| crystal | system | theory | remark | passivation reaction energy (negative if exothermic) exchanging atoms with H2 molecules (Fermi level at mid-gap of GaN) [eV] |
|---|---|---|---|---|
| (V_O + 2H) defect near the interface of Al2SiO5 with the GaN(0001) substrate | interface 1 between GaN (Ga face, (0001)) and amorphous Al2SiO5, 0.8 Å into the Al2SiO5 | HSE06 | one site in one model; a lower structure may be missing; not checked against measurements | -1.39 |